formula  system  theory  remark  result
Si-CH3-capped amorphous SiO2 with 4.1 groups per nm²  one impact of a neutral 15 eV Ar atom, normal incidence, aimed 0.1 Å from the highest Si atom, on a line passing 1.28 Å from H 1.7 Å above the top and 1.40 Å from C 0.8 Å above the top, slab at 0 K  r2SCAN molecular dynamics  the total energy wasn't well conserved; one trajectory, not a mean; a learned potential made the glass  energy of the most energetic O recoil in the target 1.54 eV; energy of the most energetic Si recoil in the target 1.60 eV; energy of the most energetic C recoil in the target 2.32 eV; energy of the most energetic H recoil in the target 0.44 eV
hydroxylated monoclinic HfO2(001), with 7.6 bridging OH per nm², after adding 7.6 HF per nm²  one impact of a neutral 25 eV Ar atom, incident along the normal, aimed at a point 0.1 Å from the highest Hf atom, on a line that passes 0.70 Å from F at the top and 1.99 Å from H at the top, slab at 0 K  r2SCAN molecular dynamics  the total energy wasn't well conserved; one trajectory, not a mean  energy of the most energetic O recoil in the target 2.45 eV; energy of the most energetic Hf recoil in the target 1.23 eV; energy of the most energetic H recoil in the target 0.84 eV; energy of the most energetic F recoil in the target 10.58 eV